[r2SCAN+rVV10] RaAcAgS3 (space group C2/m): formation enthalpy = -1.8 eV atom⁻¹
[r²SCAN] Sc6Ni2As (space group Immm): net magnetization = 0.027 T, spin polarization at the Fermi level = 10 %
[r2SCAN+rVV10] La2GeBr2 (space group P-3m1): NN La–Ge separation = 3.07 Å, NN La–Br separation = 3.09 Å
[r²SCAN] La21Fe8Si7C12 (space group Fm-3m): NN Fe–C separation = 1.89 Å, NN La–C separation = 2.60 Å, NN La–Si separation = 3.25 Å
[r2SCAN+rVV10] Y5AgTe4 (space group I4/m): ρλ along the worst axis = 73.2 ×10⁻¹⁶ Ω m²
[r2SCAN+U] CrSnRuO6 (space group P42nm): NN Ru–O separation = 1.95 Å, NN Cr–O separation = 1.96 Å, NN Sn–O separation = 2.04 Å
[r2SCAN with spin–orbit coupling] BaCdP (space group C2/m): hole-band spin splitting = 0.00 meV, VB spin-splitting coefficient α = 0.00 eV Å, spin splitting of the conduction band = 0.00 meV, SOC-induced spin-splitting parameter α (conduction band) = 0.00 eV Å
[r2SCAN+rVV10 shifted to the HSE06 gap] AuS2Br (space group C2221): calculated excess of the optical onset over the energy gap = 0.08 eV, energy at which direct absorption first reaches 10 per micrometre = 1.82 eV, linear absorption coefficient (direct transitions, 589 nm) = 22 per μm, maximum theoretical PV efficiency for a 0.5-micrometer-thick absorber (direct absorption only) = 29.4 %
[r²SCAN] Cu2CdSiSe4 (space group I-42m): electron effective mass = 0.12 m_e
[r2SCAN+rVV10] C4H7K3O12P2 (space group P-1): formation enthalpy = -1.5 eV atom⁻¹
[r²SCAN] CoPtSi4 (space group P4/mmm): R at λ = 450 nm = 38 %, R at λ = 550 nm = 32 %, R at λ = 633 nm = 36 %, R at λ = 650 nm = 38 %
[r2SCAN+U] NiSnF4 (space group C2/c): NN Ni–F separation = 1.99 Å, NN Sn–F separation = 2.17 Å
[r²SCAN] Cr2MnAl (space group Immm): volume per atom = 14 Å³/atom
[r²SCAN] NdPdGa (space group Pnma): imaginary dielectric function ε2 (interband only) at 3 eV = 9.9, imaginary dielectric function ε2 (interband only) at 5 eV = 7.2
[r²SCAN] ZnSnAsP (space group Cc): mh at 14° to [001] = 0.17 m_e, hole effective mass along b = 0.52 m_e, mh* (14° from a*) = 0.98 m_e
[r²SCAN] WTeO6 (space group R-3): volume per atom = 12 Å³/atom